Simulation summary

| Crystal | Space group | Method | Unit cell dimension a [Å] | c [Å] | measured |
|---|---|---|---|---|---|
| siderite (FeCO3) | R-3c | PBE | 4.717 | 15.473 | a = 4.68, c = 15.36 Å |